Computed values

Formula, Symmetry, Functional, Calculated band gap [eV]
ZrTiN2, C2, HSEsol, 0.00